Simulation summary

Task: estimate the MACE-MPA-0 (machine-learned potential) result for monoclinic Co3PdGe4 (No. 12) (remark: without LO-TO splitting).
Answer: highest zone-center phonon 252 cm-1

Task: estimate the DFT-PBEsol result for rhombohedral Cd2PI (No. 160) (remark: without LO-TO splitting).
Answer: highest zone-center phonon 299 cm-1

Q: What does PET-OMat-S+D3(BJ) (machine-learned potential) give for In3Ga3Se4Te2 (Cm) (remark: without LO-TO splitting)?
A: The highest zone-center phonon is 254 cm-1.

Task: estimate the PET-MAD-S 1.6 (machine-learned potential) result for monoclinic ordered Sc0.6In0.4N (No. 12) (remark: without LO-TO splitting).
Answer: highest zone-center phonon 602 cm-1

Task: estimate the PET-OMat-S (machine-learned potential) result for monoclinic ordered GeSe0.5Te0.5 (No. 8) (remark: without LO-TO splitting).
Answer: highest zone-center phonon 185 cm-1

Q: What does MACE-MPA-0 (machine-learned potential) give for orthorhombic Zr6CN5 (No. 65) (remark: without LO-TO splitting)?
A: The highest zone-center phonon is 502 cm-1.

Task: estimate the DFT-PBE result for orthorhombic HfTiN (No. 65) (remark: without LO-TO splitting).
Answer: highest zone-center phonon 590 cm-1

Task: estimate the SevenNet-l3i5 (machine-learned potential) result for trigonal ScInAl2O6 (No. 164) (remark: without LO-TO splitting).
Answer: highest zone-center phonon 737 cm-1

Q: What does rVV10 give for orthorhombic ordered W0.5Mo0.5O3 (No. 26) (remark: without LO-TO splitting)?
A: The highest zone-center phonon is 1012 cm-1.

Task: estimate the DFT-PBEsol result for rhombohedral ordered In0.8Al0.2Sb (No. 160) (remark: without LO-TO splitting).
Answer: highest zone-center phonon 306 cm-1

Q: What does PET-OMat-S (machine-learned potential) give for IrRh2Al3 (C2/m) (remark: without LO-TO splitting)?
A: The highest zone-center phonon is 340 cm-1.

Task: estimate the MACE-MPA-0 (machine-learned potential) result for rhombohedral Co2PdNi (No. 166) (remark: without LO-TO splitting).
Answer: highest zone-center phonon 242 cm-1

Q: What does MACE-MPA-0 (machine-learned potential) give for tetragonal LaZn2InAs (No. 129) (remark: without LO-TO splitting)?
A: The highest zone-center phonon is 189 cm-1.

Task: estimate the DFT-PBEsol result for cubic CuGaAl (No. 216) (remark: without LO-TO splitting).
Answer: highest zone-center phonon 265 cm-1

Q: What does PET-OMat-S (machine-learned potential) give for monoclinic VMoGe4 (No. 11) (remark: without LO-TO splitting)?
A: The highest zone-center phonon is 306 cm-1.

Q: What does MACE-MPA-0 (machine-learned potential) give for Sc5InN6 (Cmmm) (remark: without LO-TO splitting)?
A: The highest zone-center phonon is 569 cm-1.